DFT results

According to SG4, AgAu (Pm3̄m, #221) ((1+1) SL) has a density of states within about 0.4 eV of the Fermi level of 0.282 states/eV per atom.
At the vdW-DF level, VZnAlGa (Pmm2) (2 + 2 superlattice) shows a density of states within about 0.4 eV of the Fermi level of 0.582 states/eV per atom.
At the revTPSS level, RuO₂ (Pa3̄, #205) shows a density of states within about 0.4 eV of the Fermi level of 0.527 states/eV per atom.
At the DFT-r2SCAN level, Ba₂Mg₄Au₂ZnCd (P4mm, #99) ((2+2) SL) (remark: doubtful) shows a density of states within about 0.4 eV of the Fermi level of 0.563 states/eV per atom.